{"formula": "S5 Sb1 Ta1", "sg": "I4mm", "xc": "revTPSS", "DOS near E_F (about ±0.2 eV) [states/eV per atom]": 0.420}